amorphous-phase InGaZnO₄, O atom (of a hydroxyl; neighbours Ga at 2.02 Å (which has 6 O), In at 2.23 Å (5 O), In at 2.48 Å (5 O); H at 0.981 Å; 0.98 Å from the defect) at interstitial H (charge +1; as a hydroxyl; nearest metals In at 2.3 Å, Ga at 2.4 Å, In at 2.5 Å, Ga at 2.6 Å and Ga at 2.9 Å); LAK ΔSCF on r2SCAN geometries (remark: a learned potential made the glass; without the cell's charged background, about 0.2 eV higher per unit of positive charge); XPS chemical shift ΔE_b of the O 1s level relative to its mean in the defect-free film: 1.44 eV